Simulation summary

formula, symmetry, method, average nearest-neighbor distance at the 5-coordinate Sb site [Å]
SbGaTe3, #11, r2SCAN+D3(BJ), 3.038